Sm3Co2Ge3 (samarium cobalt germanide) [Cmcm] by DFT (r2SCAN) (remark: 4f levels left out) => calculated band gap 0.00 eV
intermetallic ZrPt2Zn2 [I4/mmm] by DFT (r2SCAN) => volume 16.8 Å³/atom
GeNb2SiV2 [P4mm] by DFT (r2SCAN) => volume 15.0 Å³/atom
BaFeF6 [I4/mmm] by r²SCAN+U => net moment 0.50 μB/atom
Ti4Co3Ir [R-3m] by DFT (r2SCAN) => reflectance (450 nm) 54 %, reflectance (550 nm) 50 %, reflectance (633 nm) 47 %, reflectance (650 nm) 48 %
intermetallic InGa2Al2 [C2/m] by DFT (r2SCAN) => electrons per atom (filled shells, In 5s) 1.3, band centre from the Fermi level (filled shells, In 5s) -3.99 eV, electrons per atom (filled shells, In 5p) 1.3, band centre from the Fermi level (filled shells, In 5p) -4.00 eV, electrons per atom (filled shells, Ga 4s) 1.1, band centre from the Fermi level (filled shells, Ga 4s) -6.56 eV
AsBaHZn [P3m1] by DFT (r2SCAN) => electron density of states mass 0.32 m_e, effective density of conduction states at 300 K 4.6e+18 per cm³, distance to the next conduction band 2.14 eV, hole mass 0.70 m_e, hole density of states mass 1.4 m_e, effective density of valence states at 300 K 4e+19 per cm³
K2ZnF4 [I4/mmm] by DFT (r2SCAN) => mean Bader charge (K) 0.89 e, mean Bader charge (Zn) 1.50 e, mean Bader charge (F) -0.82 e
CSeTi2 [P63/mmc] by DFT (r2SCAN) => states at the Fermi level per eV per atom of its element (Ti 3d) 0.51, states at the Fermi level per eV per atom of its element (C 2p) 0.025, states at the Fermi level per eV per atom of its element (Se 4p) 0.036
intermetallic ScTiCo2 [Fm-3m] by DFT (r2SCAN) => net moment 0.27 μB/atom
CaTiPt [P4/nmm] by DFT (r2SCAN) => mean Bader basin volume (Ca) 15.9 Å³, mean Bader basin volume (Ti) 11.7 Å³, mean Bader basin volume (Pt) 40.5 Å³
intermetallic Sc6Ru5Sn [Immm], 119Sn Mössbauer parameters by DFT (r2SCAN) => isomer shift against CaSnO3 or SnO2 (Sn) 1.73 mm/s, quadrupole splitting (Sn) -0.33 mm/s, field gradient Vzz (Sn) 3.96 ×10²¹ V/m², field gradient's asymmetry (Sn) 0.30
CoO9Se3Sr2 [P-1] by r²SCAN+U => electron density of states mass 9.4 m_e, effective density of conduction states at 300 K 7.2e+20 per cm³, distance to the next conduction band of its spin 0.07 eV, hole mass 21 m_e, hole density of states mass 7.7 m_e, effective density of valence states at 300 K 5.4e+20 per cm³
ScNbSi [I4/mmm] by DFT (r2SCAN) => unscreened plasma energy of free electrons 3.42 eV, least unscreened plasma energy over polarisations 2.41 eV, lowest plasmon 16.98 eV, sunlight absorbed by an opaque piece 43 %, daylight through a 10 nm film 23 %, width of hyperbolic range 0.00 eV
Cu2NiSe2 (copper nickel selenide) [Ibam] by DFT (r2SCAN) => volume 15.3 Å³/atom
La3PdSi2 (lanthanum palladium silicide) [Pnma] by DFT (r2SCAN) => volume 27.0 Å³/atom
intermetallic Ca3Pt4Al4 [I-43m] by DFT (r2SCAN) => wavelength (dip in reflectance) 420 nm, reflectance (dip in reflectance) 39 %
Sr2Ca5Sn3N2 (strontium calcium tin nitride) [Cmmm] by DFT (r2SCAN) => unscreened plasma energy of free electrons 1.81 eV, least unscreened plasma energy over polarisations 0.56 eV, lowest plasmon 7.47 eV, sunlight absorbed by an opaque piece 62 %, daylight through a 10 nm film 39 %, width of hyperbolic range 0.00 eV
intermetallic YAg2Al [Fm-3m] by DFT (r2SCAN) => electrons per atom (filled shells, Y 4d) 2.4, band centre from the Fermi level (filled shells, Y 4d) -2.35 eV, electrons per atom (filled shells, Ag 4d) 9.7, band centre from the Fermi level (filled shells, Ag 4d) -5.27 eV, electrons per atom (filled shells, Al 3p) 2.7, band centre from the Fermi level (filled shells, Al 3p) -2.41 eV
HfP2S8 [C2/m] by r²SCAN+rVV10 => mean electron mass 0.92 m_e
intermetallic Ca2Au3Al2 [Cmcm] by DFT (r2SCAN) => absorption of a small sphere in water (400 to 700 nm) 24 μm²/μm³, absorption of a small sphere in water (700 to 1350 nm) 5.8 μm²/μm³
Ca2MnGaS5 (calcium manganese gallium sulfide) [Cmc21] by DFT (r2SCAN) => mean Bader charge (Ca) 1.54 e, mean Bader charge (Mn) 1.32 e, mean Bader charge (Ga) 1.32 e, mean Bader charge (S) -1.14 e
intermetallic Sc4RuGa [P4/mmm] by DFT (r2SCAN) => energy of formation -0.45 eV/atom
Pd2Se3 (palladium selenide) [R-3c] by DFT (r2SCAN) => nearest neighbours (Pd–Se) 2.54 Å